First-principles data

tetragonal TaB4 in #127 by DFT (PBE) -> density 7.95 g/cm³, energy above competing phases 539 meV/atom, cohesive energy 6.48 eV/atom, states at Fermi level 0.30 per eV per atom